With ωB97X-D3(BJ), we obtain for gaseous CI3⁺ (singlet, cation of: triiodomethyl radical) a net atomic charge of carbon in the Hirshfeld scheme of -0.06 e and a Hirshfeld net atomic charge on each iodine of 0.35 e.